Simulation summary

Compound & Symmetry & Case & Functional & Remark & Result \\
\hline
hexagonal lanthanum oxide & P$\bar{3}$m1, No. 164 & vacancy–F defect pair (V$_{\mathrm{O}}$–F$_{\mathrm{O}}$), charge -2, spin 3/2, on the O site with 6 La at a mean 2.73 Å and the O site with 4 La at a mean 2.39 Å, about Cs symmetry, nucleus: F with 6 La at 2.64 to 2.96 Å and 1 O at 2.97 Å, part of the defect, 2.91 Å from the atom with the most spin & HSE06 & the ground state is unsure; in a test radical the isotropic part was over 25% off the all-electron value & principal ¹⁹F hyperfine value (smallest in size) 22.0 MHz; principal ¹⁹F hyperfine value (middle in size) 25.0 MHz; principal ¹⁹F hyperfine value (largest in size) 34.0 MHz; core-polarization part of the isotropic ¹⁹F hyperfine coupling -2.14 MHz \\
the reaction Rh(Me-amd)(CO)2* → Rh(CO)2* + Me-amd* on Rh(111) precovered with 23.5 B per nm² & - & 1.57 nm² cell, Me-amd: N,N'-dimethylacetamidinate & optB88-vdW//rev-vdW-DF2 & the same calculation in rev-vdW-DF2 missed its lab check on clean surfaces' barriers; the layer has a lower arrangement that the search missed; the surface itself rearranges; the search may have missed a lower arrangement of the layer; DFT didn't follow the whole path & energy of the transition state relative to the gas-phase reactant -2.18 eV \\
the aqueous oxidation of the Si-Ge bond of Si(OH)3-Ge(SiH3)3 (a cluster model of SiGe) by HO2⁻ & - & 3 further explicit waters, etchant at 1 mol/L, multistep oxidation & ωB97M-V/SMD//B3LYP-D4 & this method missed its lab check & electronic energy of the product complex relative to the separated reactants -522.2 kJ/mol \\
α-cristobalite SiO2(101) with 4.9 single silanols per nm² & - & etch step (*NH)(*O)2SiF + H2O(g) → (*O)2SiF(OH)···*NH2 (H2O adding across the Si-N back bond; NH in place of one of the site's O neighbours), 1.63 nm² cell & ωB97M-V//r2SCAN+rVV10 with a CCSD(T) cluster correction & r2SCAN+rVV10 missed its lab check on barriers & activation barrier (from the adsorbed state) 1.71 eV; transition-state energy (relative to the separated reactants) 1.09 eV; reverse barrier 1.18 eV \\
Zr$_{2}$Al$_{2}$O$_{7}$ with an amorphous structure & - & reaction Zr-O + HCl → Zr-Cl + H-O of one molecule with one Zr-O bond, after reaction at a representative 2.17 Å Zr–O bond, attacked Zr with 8 O neighbours, leaving O with 1 Al and 2 Zr at 97°, 112° to the bond & r2SCAN+rVV10 & a learned potential made the glass; other bonds change too; the molecule splits at another bond first; the attacked bond doesn't fully break & Bader charge of the attacked Zr 2.64 e; Bader charge of the leaving O -1.42 e; Bader charge of the molecule's Cl -0.74 e; Bader charge of the transferred H 0.63 e \\
clean monoclinic HfO$_{2}$($\bar{1}$11) surface & - & one impact of a neutral 25 eV Br atom, along the surface normal, aiming point 0.1 Å from the uppermost Hf atom, trajectory missing O at the top by 1.69 Å and Hf 0.9 Å below the top by 0.10 Å, 0 K slab, depth d > 0 below the host's highest atom, d < 0 above it & r2SCAN molecular dynamics & the total energy wasn't well conserved; one trajectory, not a mean & kinetic energy of the projectile (at 53.3 fs) 3.63 eV; kinetic energy of the projectile (at 72.8 fs) 4.32 eV; kinetic energy of the projectile (at 92.2 fs) 4.18 eV; kinetic energy of the projectile (at 113.1 fs) 3.96 eV; kinetic energy of the projectile (at 134.4 fs) 3.79 eV \\
rhenium & P6$_{3}$/mmc, No. 194 & vacancy-assisted Na migration, replacing rhenium, with a rhenium-site vacancy as its partner & r²SCAN & - & Bader charge of Na (at the transition state) 0.73 e; magnetic moment of Na (at the transition state) 0 μB; relaxation volume (at the transition state) -0.2 Å³; shortest Na-Re distance (at the transition state) 2.73 Å \\
GeSe$_{2}$ with an amorphous structure & - & one CO2 molecule & transition-state theory on r2SCAN+rVV10 & not checked against measurements; a learned potential made the glass; may hold only below about 10^5 Pa; uncertain by an order of magnitude or more; a real film may be far more permeable; in some cells counted from a lower form of the glass, or the top is approximate, as no saddle converged & log10 of the permeability in mol/(m s Pa) (dilute gas, 25 °C, median over 5 cells) -23.0 \\
iridium & Fm$\bar{3}$m, No. 225 & freestanding [110]-oriented nanowire, 2.15 nm in diameter,, 69 atoms in one repeat length & r²SCAN & - & share of the bulk's bonds lost in the ideal cut (bonds of up to 3.27 Å) 11 %; share of undercoordinated atoms in the ideal cut 38 % \\
the product complex of the gas-phase ligand exchange Ru(C2H5)Cp(CO)2 + BCl3 → RuCpCl(CO)2 + BCl2CH2CH3 & - & singlet & ωB97X-D3(BJ) & - & Ru-C distance (bond that the reaction breaks) 3.98 Å; Ru-C Mayer bond order (bond that the reaction breaks) 0.00; B-Cl distance (bond that the reaction breaks) 2.11 Å; B-Cl Mayer bond order (bond that the reaction breaks) 0.61; Ru-Cl distance (bond that the reaction forms) 2.39 Å; Ru-Cl Mayer bond order (bond that the reaction forms) 0.71 \\
a-InGaZnO (In:Ga:Zn = 2:1:2) & - & Ga atom (bonded to 4 O at 1.84 to 1.90 Å), defect-free quenched configuration #5 & r2SCAN with semicore states & such values missed their lab check; a learned potential made the glass & quadrupole coupling C_Q of ⁷¹Ga 25.4 MHz \\
reaction N2H4* → 2 NH2* on Ru(0001) precovered with 1.3 hfac per nm² & - & 1.59 nm² cell, hfac: hexafluoroacetylacetonate & harmonic transition-state theory on r2SCAN+rVV10//rev-vdW-DF2 & the same calculation in rev-vdW-DF2 missed its lab check on clean surfaces' barriers; any barrier to entering the layer is left out & log10 of the reaction probability per collision from the gas (300 °C, if the layer doesn't block it) 0.0 \\
an O vacancy holding one H in amorphous Sn-Zn oxide (Sn:Zn = 2:1) & - & - & HISS & a learned potential made the glass; not checked against measurements; leaves out levels buried in the valence band; some of its traps are shallow in r2SCAN, and may ionise in a larger cell & standard deviation over sites of the filled Kohn-Sham defect level (charge -1) 0.65 eV \\
Si4O5N2 on Si(001) & - & Si atom (bonded to 3 O at 1.59 to 1.73 Å and 1 N at 1.68 Å; 1.8 Å from the defect's centre; 1.4 Å into the amorphous Si4O5N2 from the interface) at an N vacancy (charge +1; 1.9 Å into the amorphous Si4O5N2 from the interface) in a stack & HSE06 & one small model of the interface; atoms move off their sites & intrinsic-atomic-orbital (IAO) charge of Si (ground state) 1.72 e \\
amorphous GaZnO_x (Ga/Zn = 2/1) & - & Ga atom (bonded to 4 O; 3.72 Å from the defect) at interstitial H (charge +1; as a hydroxyl; nearest metals Zn at 2.4 Å, Zn at 2.5 Å, Ga at 2.6 Å, Zn at 2.7 Å and Ga at 3.0 Å) & r²SCAN & such values missed their lab check; a learned potential made the glass; includes a lasting rearrangement of the glass & quadrupole coupling C_Q of ⁷¹Ga -20.4 MHz; field-gradient asymmetry η 0.56 \\
C$_{2}$H$_{2}$ on the fully Si–H terminated Si(111) surface & - & undissociated, 0.87 molecules/nm² & r2SCAN+rVV10 & - & shortest nonbonded distance from adsorbate C to surface H 3.01 Å; largest change in C-H bond length on adsorption 0.001 Å; largest change in C-C bond length on adsorption 0.000 Å \\
gaseous Nb(HCOO)(CH3)3Cl & - & - & ωB97X-D3(BJ) & - & dipole moment 2.58 D \\
on-surface decomposition of Al(CH$_{3}$CH(CH$_{2}$)CH$_{3}$)3F* to Al(CH$_{3}$CH(CH$_{2}$)CH$_{3}$)3* and F* on D0₂₃ ZrAl$_{3}$(110) with Al termination & - & - & rev-vdW-DF2 & this method missed its lab check; only an estimate, as no saddle converged; a reactant or product has no intact minimum & activation barrier from the adsorbed reactant 0.80 eV \\
hydroxyl-covered monoclinic ZrO$_{2}$($\bar{1}$11) with a bridging OH density of 4.5 × 10¹⁴ cm⁻² & - & C atom (bonded to 3 H and C; one of 2 alike) of intact adsorbed acetone, surface coverage 0.75 nm⁻² & r2SCAN+rVV10 & a bond of the surface opens & bond length C-H 1.09 Å; bond length C-C 1.52 Å; height above the adsorbate-free surface's top heavy atom 2.2 Å \\
wurtzite ZnO with 25% Li and 25% In on the cation sublattice & - & σ = 0, Zn$_{24}$Li$_{12}$In$_{12}$O$_{48}$ SQS (one configuration), homogeneous P reversal, wurtzite → h-BN-like → inverted wurtzite & r²SCAN & not checked against measurements & switching barrier 44.9 meV per formula unit; energy of the reversed state relative to the start, with the dopants left in place 2.7 meV per formula unit; spontaneous polarization (half the charge switched along c) 69.4 μC/cm² \\
the reaction HF* → F* + H* on Co/Si-terminated CoSi2(110) & - & - & optB88-vdW//rev-vdW-DF2 & not checked against measurements & reaction energy (each species adsorbed separately) -1.27 eV \\
hexagonal gallium nitride & - & F–F defect pair (F$_{\mathrm{N}}$–F$_{\mathrm{N}}$), charge +1, spin 1/2, about C1 symmetry, nucleus: Ga with 3 N at 1.97 to 1.99 Å and 1 Ga at 2.51 Å, 3.13 Å from the atom with the most spin & r2SCAN on HSE06 geometries & this charge is never the stable one & net spin on the atom (in its Voronoi cell) 0.042 electrons \\
(001)-oriented tetragonal P4mm BaTiO$_{3}$ sandwiched between SrO-terminated SrRuO$_{3}$(001) (bottom) and Ag(001) (top), with the electrodes shorted & - & TiO$_{2}$-ended film 17 cation planes thick, cubic perovskite SrRuO$_{3}$ and fcc Ag in-plane matched to the film, abrupt single-domain, polarization pointing down, plane numbering increasing along P & r2SCAN+rVV10 & not checked against measurements & mean cation Bader charge in cation plane 13 2.28 e; mean cation Bader charge in cation plane 14 1.56 e; mean cation Bader charge in cation plane 15 2.29 e; mean cation Bader charge in cation plane 16 1.56 e; mean cation Bader charge in cation plane 17 2.28 e \\
cubic indium oxide & - & Ag-on-In substitution, charge +1, spin 1/2, on the In site with 6 O at a mean 2.18 Å, about Ci symmetry, nucleus: In with 6 O at 2.12 to 2.26 Å, 3.37 Å from the atom with the most spin, mean of 2 alike & r2SCAN on HSE06 geometries & the sign means little, as η is near 1 & quadrupole coupling eQVzz/h of ¹¹⁵In 86.2 MHz \\